Simulation summary

optB88-vdW//rev-vdW-DF2 gives RuCp2 adsorbed on Ru(0001) precovered with 3.8 CO per nm² (1.59 nm² cell) (remark: the same calculation in rev-vdW-DF2 missed its lab check on clean surfaces) a ΔE_ads (negative for stable adsorption) of -1.45 eV and a shift in adsorption energy vs. the clean surface (positive if weaker) of -0.38 eV.

RPBE//rev-vdW-DF2 gives MoO2F2 adsorbed on CO-precovered Mo(110) with 10.7 CO per nm² (1.12 nm² cell) (remark: the same calculation in rev-vdW-DF2 missed its lab check on clean surfaces) a ΔE_ads (negative for stable adsorption) of 0.44 eV.